Calculations on a Zr atom (in C2H6NZr; bonded to N, and to 4 O of the surface) of the adsorbed product of the step O-H* + (O)2Zr(NMe2)2* → (O)3Zr(NMe2)* + HNMe2 (earlier: Zr(NMe2)4 binds at O-H and loses NMe2 as HNMe2, then the grafted group loses NMe2 as HNMe2 to another O-H) on hydroxyl-covered monoclinic ZrO<sub>2</sub>(-111) with a bridging OH density of 4.5 × 10¹⁴ cm⁻² (at a coverage of 0.75/nm²) with HSE06 ΔSCF on r²SCAN+rVV10 geometries (remark: its lab check passed, but had no case like this; its calibration, in a metal, may not carry over; the product may have lower forms; less sure for a transition metal in a compound) yield a core-level Zr 3d5/2 binding energy (from the vacuum level of the adsorbate-free surface, calibrated to one measured line) of 184.97 eV.